Calculations on WSSe [P-3m1] (uniaxial [11-20] strain of +1.5%) with PBE+D3(BJ) yield a static dielectric constant κ of 13.
In experiments on HfO2 (phase not stated), the static permittivity is 25 (bulk value). With GGA-PBE, we obtain for anatase hafnium dioxide [I41/amd] a static dielectric constant κ of 13.
Calculations on Ca2NH [P-3m1] (-3% uniaxial strain along [0001]) with GGA-PBEsol yield a static dielectric constant κ of 16.
Calculations on Ge3SiO8 [C2] with GGA-PBE yield a static dielectric constant κ of 5.
When SbI3 (R-3) is measured, the static permittivity is 9.1 (at 375 MHz). Calculations on antimony triiodide [P-31m] with PBE+D3(BJ) yield a static dielectric constant κ of 18.
Calculations on GeSiS2Se2 [C2] (uniaxial [001] strain of +0.5%) with DFT-LDA yield a static dielectric constant κ of 10.
Experiment gives AgCl (Fm-3m) a static permittivity of 12.3 (at 2 MHz). Calculations on B1 silver(I) chloride with PBE+D3(BJ) yield a static dielectric constant κ of 12.
As measured, Hf3N4 (amorphous) has a static permittivity of 30 (film, grown by atomic layer deposition). With GGA-PBEsol, we obtain for hafnium(IV) nitride [I-43d] a static dielectric constant κ of 14.